| crystal | symmetry | theory | net spin moment [μ_B/atom] |
|---|---|---|---|
| Ir2SiO7 | C2/c | r2SCAN+rVV10 | 0.00 |